Computed values

| Crystal | Symmetry | System | Theory | Calculated E_g (direct) [eV] |
|---|---|---|---|---|
| tetragonal CuScOS | No. 129 | - | r2SCAN meta-GGA | 2.015 |
| orthorhombic AlB2PAs2(1 0 0) surface | No. 44 | 3.5 Å film | HSE12s | 2.394 |